{"formula": "Fe3Os on amorphous HfO2", "xc": "r2SCAN meta-GGA", "remark": "a learned potential made the glass", "separated-electrode WF [eV]": 4.23, "ideal work of separation with unrelaxed surfaces [J/m2]": 2.31}
{"formula": "orthorhombic BaTiO3(100)/orthorhombic SrBi2Ta2O9(100) interface", "xc": "r2SCAN+rVV10", "smallest cross-interface atomic separation [Å]": 1.98}
{"formula": "amorphous AlYO3/4H-SiC", "xc": "r2SCAN with hybrid band edges", "remark": "a learned potential made the glass", "hole tunneling barrier [eV]": 2.58}
{"formula": "D03 Fe3Si(111)/monoclinic Lu2SiO5(10-1) interface", "xc": "r2SCAN+rVV10 with HSE06 band edges", "remark": "this method failed a lab check: a barrier's change between two metals on one substrate", "n-type Schottky barrier [eV]": 2.38, "p-type Schottky barrier [eV]": 4.13}
{"formula": "TiO2(100) [P42/mnm]/tetragonal Si3Ge(210) [diamond structure (310)] interface", "xc": "r2SCAN+rVV10", "work of separation [J/m2]": 1.32, "smallest cross-interface atomic separation [Å]": 1.68, "dipole potential step across the interface [eV]": 0.502}
{"formula": "tetragonal YCoC", "sg": "P42/mmc, no. 131", "xc": "r2SCAN meta-GGA", "bulk elastic modulus [GPa]": 136}
{"formula": "single-layer PtS2/Nb(110) interface", "xc": "r2SCAN+rVV10", "remark": "the sheet didn't stay whole", "work of separation without relaxation [J/m2]": 5.44, "vertical separation dz at the interface [Å]": 1.82, "contact work function [eV]": 4.71, "shift of the vacuum level caused by the 2D overlayer [eV]": 0.907}
{"formula": "orthorhombic CuTe(001)/α-Mg3Sb2(0001) interface", "xc": "r2SCAN+rVV10", "remark": "this method failed a lab check: work of separation", "work of separation [J/m2]": 0.500}
{"formula": "orthorhombic BaPdS2(110)/trigonal Hf2N2S(0001) interface, coincidence cell 2", "xc": "r2SCAN+rVV10", "work of separation [J/m2]": 0.577, "smallest cross-interface atomic separation [Å]": 2.71, "dipole potential step across the interface [eV]": -1.89}
{"formula": "tetragonal ThOS(001) grown on defect chalcopyrite ZnIn2Se4(001), coincidence cell 2", "xc": "r2SCAN+rVV10 with HSE06 band edges", "valence band discontinuity ΔEv (positive if higher in ThOS) [eV]": -0.671, "conduction band discontinuity ΔEc (positive if higher in ThOS) [eV]": -0.639}
{"formula": "amorphous Al0.7Sn0.3ON0.43/GaN", "xc": "r2SCAN meta-GGA", "remark": "a learned potential made the glass", "density ρ of the insulating film [g/cm^3]": 4.19, "electronic dielectric constant of the gate insulator": 3.88}
{"formula": "cubic Ir(110)/cubic Dy2O3(110) interface", "xc": "r2SCAN+rVV10", "smallest cross-interface atomic separation [Å]": 2.03, "dipole potential step across the interface [eV]": 2.76}
{"formula": "YAl2Si2", "sg": "P-3m1", "case": "(10-11) surface", "xc": "r2SCAN meta-GGA", "E_vac − EF [eV]": 3.48}
{"formula": "fergusonite GdNbO4(010)/TiO2(100) [P42/mnm] interface", "xc": "r2SCAN+rVV10", "work of separation [J/m2]": 0.683, "smallest cross-interface atomic separation [Å]": 1.92, "dipole potential step across the interface [eV]": -0.530}
{"formula": "Bi(0001)/orthorhombic perovskite-structured LaInO3(100) interface", "xc": "r2SCAN+rVV10", "remark": "this method failed a lab check: a work of adhesion's change between two substrates", "work of separation [J/m2]": 0.440, "adhesion work (no more than twice the surface energy of the metal) [J/m2]": 0.444, "contact angle (CA) [°]": 64.7}
{"formula": "hexagonal CdSe(10-10) grown on tetragonal SnO2(110)", "xc": "r2SCAN+rVV10 with HSE06 band edges", "valence band discontinuity ΔEv (positive if higher in CdSe) [eV]": 2.02, "conduction band discontinuity ΔEc (positive if higher in CdSe) [eV]": 0.621}